DFT results

| Compound | Space group | Case | Functional | Remark | Result |
|---|---|---|---|---|---|
| ordered SnS<sub>0.5</sub>Se<sub>1.5</sub> | Pmn2<sub>1</sub>, no. 31 | V<sub>S</sub><sup>0</sup>, calculated in a cell of 24 atoms | HSE06+D3(BJ) | - | theoretical widest gap near the Fermi level 0.642 eV; theoretical gap between filled and empty levels 0.642 eV |
| Sr<sub>2</sub>GeO<sub>4</sub> | P2<sub>1</sub>/c, no. 14 | Ga<sub>Ge</sub>, site fraction 1/4 | hybrid DFT (HSE06) | - | theoretical widest gap near the Fermi level 2.677 eV; theoretical gap between filled and empty levels 2.466 eV; net spin moment of the cell 1 μB; largest spin moment on one atom 0.633 μB |
| VMoSe<sub>3</sub>Te | P3m1, no. 156 | - | r²SCAN+rVV10 | - | density of states within about 0.4 eV of the Fermi level 0.276 states/eV per atom; spin polarisation near the Fermi level 5.02 %; largest spin moment on one atom 1.186 μB |
| Pt3SSe2Te3 | Cm | sheet, 1 layer | hybrid DFT (HSE06) | doubtful | ionization energy 6.2 eV |
| Ni<sub>5</sub>V | Cmmm, no. 65 | v<sub>Ni</sub><sup>0</sup> (site 2 of 3), calculated in a cell of 36 atoms | r²SCAN+rVV10 | - | density of states within about 0.4 eV of the Fermi level 1.072 states/eV per atom |
| HgZn2SSe2 | Pm | neutral Zn vacancy (site 1 of 4), 24-atom cell, from the pure elements | hybrid DFT (HSE06) | doubtful: it includes the strain energy of another functional's geometry | formation energy 4.2 eV |
| BiAuSr<sub>2</sub>O<sub>6</sub> | C2/m, no. 12 | Bi<sub>i</sub><sup>0</sup>, relative to the pure elements, supercell of 50 atoms | AM05 | doubtful: it includes the strain energy of another functional's geometry | formation energy 1.7 eV |
| Ir<sub>3</sub>VY<sub>2</sub> | R-3m, no. 166 | Ta<sub>V</sub>, site fraction 1/4 | hybrid DFT (HSE06) | - | density of states within about 0.4 eV of the Fermi level 0.433 states/eV per atom |